{"compound": "polar o-HfO2 with 3.12% of the cations replaced by Sr and 1.56% of the O sites left vacant as compensation", "system": "(001) film, -2% biaxial strain, one Hf31SrO63 SQS", "method": "r2SCAN+rVV10", "ECN(Sr)": 6.2, "average bond distance of Sr to its bonded neighbors [Å]": 2.418, "ECN(Hf)": 6.7, "average bond distance of Hf to its bonded neighbors [Å]": 2.113, "ECN(O)": 3.4, "average bond distance of O to its bonded neighbors [Å]": 2.113}
{"compound": "polar o-ZrO2 with 3.12% of the cations replaced by Sr and 1.56% of the O sites left vacant as compensation", "system": "(001) film, +3% biaxial strain, one Zr31SrO63 SQS", "method": "r2SCAN+rVV10", "ECN(Sr)": 6.4, "average bond distance of Sr to its bonded neighbors [Å]": 2.477, "ECN(Zr)": 6.3, "average bond distance of Zr to its bonded neighbors [Å]": 2.151, "ECN(O)": 3.2, "average bond distance of O to its bonded neighbors [Å]": 2.154}